DFT results

HfTiCu (space group I4mm, no. 107), ε_[100] = +1.5%, uniaxial | DFT (PBEsol) | density of states within about 0.2 eV of the Fermi energy: 0.620 states/eV per atom | mean magnitude of the group velocity on the Fermi surface: 3.306 10⁵ m/s | total energy per atom referenced to zero strain: 1.527 meV per atom | tension-positive uniaxial stress: 2.020 GPa
Y3Zr2N4 (space group P-3m1, no. 164) | DFT-LDA | density of states within about 0.2 eV of the Fermi energy: 0.444 states/eV per atom
MnFe2 (space group Cmcm), -1.2% biaxial strain in the (100) plane | mBEEF | density of states within about 0.2 eV of the Fermi energy: 1.091 states/eV per atom
InAl3N3As (space group P3m1, no. 156) | DFT (r2SCAN) | density of states within about 0.2 eV of the Fermi energy: 0.103 states/eV per atom
Zr2CN (space group Pmmn, no. 59), at the lattice parameters of Nb2CN | hybrid DFT (HSE06) | density of states within about 0.2 eV of the Fermi energy: 0.150 states/eV per atom
C2Si3 (space group C2/m, no. 12) | DFT (r2SCAN) | density of states within about 0.2 eV of the Fermi energy: 0.114 states/eV per atom
Ta6Te3S (space group Amm2, no. 38), ε_[010] = -1%, uniaxial | HISS+SOC | density of states within about 0.2 eV of the Fermi energy: 0.420 states/eV per atom
ZrZn2Ge (space group P4/mmm, no. 123) | DFT-LDA | density of states within about 0.2 eV of the Fermi energy: 0.293 states/eV per atom | mean magnitude of the group velocity on the Fermi surface: 7.756 10⁵ m/s
BaMg (space group P4/mmm, no. 123) | DFT (r2SCAN) | density of states within about 0.2 eV of the Fermi energy: 0.827 states/eV per atom | mean magnitude of the group velocity on the Fermi surface: 5.250 10⁵ m/s | direction-averaged Drude plasma frequency: 3.952 eV | Drude plasma frequency for light polarized in the basal plane: 3.957 eV | bare c-axis plasma frequency ωp,c: 3.943 eV | ρ × λ (directional average): 18.18 10⁻¹⁶ Ω m²
GaGe5 (space group P-6m2, no. 187) | DFT (r2SCAN) | density of states within about 0.2 eV of the Fermi energy: 0.434 states/eV per atom | direction-averaged Drude plasma frequency: 11.26 eV | Drude plasma frequency for light polarized in the basal plane: 11.55 eV | bare c-axis plasma frequency ωp,c: 10.66 eV | ρ × λ (directional average): 5.761 10⁻¹⁶ Ω m² | in-plane ρ0 × λ (⊥ c): 5.492 10⁻¹⁶ Ω m²
CdCuZn2 (space group P4/mmm), on the lattice of AgCuZn2 | DFT-LDA | density of states within about 0.2 eV of the Fermi energy: 0.172 states/eV per atom
TiTaNb (space group I4mm, no. 107) | hybrid DFT (HSE06) | density of states within about 0.2 eV of the Fermi energy: 1.428 states/eV per atom | mean magnitude of the group velocity on the Fermi surface: 3.666 10⁵ m/s
FeCuO (space group P4/nmm, no. 129) | DFT (PBEsol) (remark: not the ground state; doubtful) | density of states within about 0.2 eV of the Fermi energy: 0.654 states/eV per atom | DOS spin polarization near EF: -34.60 %
L11 PtCu (space group R-3m, no. 166), biaxially strained by +1.5% in the (11-20) plane | MS1 | density of states within about 0.2 eV of the Fermi energy: 0.430 states/eV per atom | mean magnitude of the group velocity on the Fermi surface: 7.436 10⁵ m/s | total energy per atom referenced to zero strain: 6.006 meV per atom | average of the two in-plane principal stresses (tension taken as positive): 6.095 GPa
Na2AgInSe2 (space group P-6m2, no. 187) | DFT-LDA | density of states within about 0.2 eV of the Fermi energy: 0.136 states/eV per atom
Ge2SiC (space group P-4m2, no. 115), pressure: 12 GPa | hybrid DFT (HSE06) | density of states within about 0.2 eV of the Fermi energy: 0.015 states/eV per atom